* Cr1 Ge6 La2 Nb1 (space group P-3m1): r²SCAN (remark: doubtful: it includes the strain energy of another functional's geometry) formation energy -0.53 eV per atom
* InGaAl4As6 (space group C222): PBEsol+D3(BJ) formation energy -0.30 eV per atom
* Mo2 Nb1 Se8 W1 (space group Pmm2): PET-OMat-S (machine-learned potential) (remark: doubtful: it includes the strain energy of another functional's geometry) formation energy -0.67 eV per atom
* C1 Ge4 Si3 Sn2 (space group Cm): PBE (remark: doubtful: it includes the strain energy of another functional's geometry) formation energy 0.28 eV per atom
* Mg1 S2 Se2 Zn3 (space group Fmm2): PBEsol formation energy -0.87 eV per atom
* Al1 Br4 Cl2 Sc1 (space group P-1): PET-OMat-S (machine-learned potential) formation energy -1.59 eV per atom
* Se3 Te1 Ti1 Zr1 (space group Pm): PBE+D3(BJ) formation energy -1.10 eV per atom
* Hf1 O9 Pb3 Sn1 Zr1 (space group Pm): SCAN (remark: doubtful: it includes the strain energy of another functional's geometry) formation energy -2.43 eV per atom
* Ge2 Hf1 O8 Si1 (space group Cmmm): MACE-MPA-0 (machine-learned potential) formation energy -2.43 eV per atom
* As2S3, sheet: PBEsol (remark: doubtful: it includes the strain energy of another functional's geometry) formation energy -0.09 eV per atom
* Si6Ge5Sn (space group P3m1): PBE formation energy 0.07 eV per atom
* Ga3 In3 P5 Sb1 (space group Pm): PBE formation energy -0.23 eV per atom
* Mg1 O2 Zn1 (space group P3m1): PBE formation energy -2.05 eV per atom
* N3 Ti2 Zr1 (space group Immm): PET-OMAD-S (machine-learned potential) formation energy -1.92 eV per atom
* As1 Bi2 Sb1 Se1 Te5 (space group Pm): PBE+D3(BJ) formation energy -0.15 eV per atom
* Hf2P3I3 (space group Pm): PBE+D3(BJ) formation energy -0.57 eV per atom
* O4 S1 Sn1 (space group Pnma), 2D form, 1L: rev-vdW-DF2 formation energy -1.40 eV per atom
* hexagonal WSi2 (space group P6_222): r²SCAN (remark: doubtful: it includes the strain energy of another functional's geometry) formation energy -0.23 eV per atom; vs experiment: WSi2 (C11 tetragonal, I4/mmm): formation enthalpy -22 kcal/mol
* Al5 As3 Ga1 P3 (space group Cm): PBEsol formation energy -0.47 eV per atom
* Cd1 I8 Mg3, 2D form: PET-OMAD-S (machine-learned potential) formation energy -1.10 eV per atom
* Ge3 Mg1 O4, 2D form: MACE-MPA-0 (machine-learned potential) formation energy -1.46 eV per atom
* Hf1 O4 Zr1 (space group Pmmn): PBE formation energy -3.47 eV per atom
* CdI2-type RhTe2: LDA (remark: doubtful: it includes the strain energy of another functional's geometry) formation energy -0.42 eV per atom
* As1 I3 P3 Sb3, 2D form: PBE formation energy -0.05 eV per atom
* Al8 S3 Se3 Te2 (space group P3m1): MACE-MPA-0+D3(BJ) (machine-learned potential) formation energy -0.61 eV per atom
* Ge4TeS3 (space group Pm-3m): PET-MAD-S 1.6 (machine-learned potential) formation energy -0.05 eV per atom
* Al3 Ga3 Ni2 Pt2 (space group Pm): PET-OMat-S (machine-learned potential) formation energy -0.64 eV per atom
* Mg3SbAs (space group Cmme): PBEsol+D3(BJ) formation energy -0.31 eV per atom
* N2 Ru1 Zr1 (space group R-3m): PBEsol formation energy -0.91 eV per atom
* NiPt3GeSi3 (space group Pm): r²SCAN formation energy -0.58 eV per atom
* NbGe2 (space group P6222): MACE-MPA-0 (machine-learned potential) formation energy -0.37 eV per atom; vs experiment: formation enthalpy -87.1 kJ/mol (hexagonal, 298 K, derived from disproportionation temperature and thermodynamic data)
* Mo1 O6 Te1 (space group P4/mmm): r²SCAN (remark: doubtful: it includes the strain energy of another functional's geometry) formation energy -1.46 eV per atom